Calculated properties

trigonal Ca2GeS3 (space group #164) by DFT (PBEsol) => directionally averaged hole effective mass (harmonic mean) 0.612 m0, arithmetic mean of the Voigt and Reuss shear moduli 41.88 GPa, VRH-averaged elastic modulus E 103.3 GPa, c11 115.3 GPa, c12 31.44 GPa
Mg3AlGaSe6 (space group R3m) by DFT (PBEsol) (remark: doubtful: the gap is so narrow that the bands may be inverted) => directionally averaged hole effective mass (harmonic mean) 0.329 m0
Sc5GaN6 (space group P2/m) by BLYP => directionally averaged hole effective mass (harmonic mean) 0.397 m0
cubic SrSnCl6 (space group #225) by GLLB-SC (remark: doubtful) => directionally averaged hole effective mass (harmonic mean) 2.740 m0
monoclinic GaBP2 (space group #8) by DFT-LDA => directionally averaged hole effective mass (harmonic mean) 0.339 m0, arithmetic mean of the Voigt and Reuss shear moduli 81.76 GPa, VRH-averaged elastic modulus E 200.3 GPa, maximum phonon frequency at Γ (simulation cell) 720.4 cm-1, ΔH_mix relative to BP (P63mc) and GaP (P63mc) 233.6 meV/atom, Poisson's ratio from the Hill-averaged bulk and shear moduli 0.225
orthorhombic Zn2Cl3Br (space group #25) by r2SCAN+D3(BJ) (remark: doubtful) => directionally averaged hole effective mass (harmonic mean) 1.396 m0
tetragonal LiAgAl2Te4 (space group #121) by r2SCAN+rVV10 (remark: doubtful) => directionally averaged hole effective mass (harmonic mean) 0.428 m0
orthorhombic InGaAl3As5 (space group #44) by DFT (PBEsol) => directionally averaged hole effective mass (harmonic mean) 0.159 m0, arithmetic mean of the Voigt and Reuss shear moduli 36.85 GPa, VRH-averaged elastic modulus E 93.64 GPa, Poisson's ratio from the Hill-averaged bulk and shear moduli 0.271, empirical-model Hv 5.564 GPa
hexagonal KLuO2 (space group #194) by DFT (PBEsol) => directionally averaged hole effective mass (harmonic mean) 1.215 m0, arithmetic mean of the Voigt and Reuss shear moduli 56.45 GPa, VRH-averaged elastic modulus E 141.0 GPa, c11 212.3 GPa, c12 57.79 GPa
B1 BaTe, at 1 GPa by r2SCAN meta-GGA => directionally averaged hole effective mass (harmonic mean) 0.415 m0
rhombohedral Ca3Al2Se6 (space group #146) by DFT (PBEsol) (remark: doubtful) => directionally averaged hole effective mass (harmonic mean) 2.084 m0
Mg4GeSe5 (space group I4/m) by r2SCAN meta-GGA => directionally averaged hole effective mass (harmonic mean) 0.217 m0, arithmetic mean of the Voigt and Reuss shear moduli 44.03 GPa, VRH-averaged elastic modulus E 107.8 GPa, maximum phonon frequency at Γ (simulation cell) 235.8 cm-1, Poisson's ratio from the Hill-averaged bulk and shear moduli 0.225, polycrystalline longitudinal sound velocity 5.268 km/s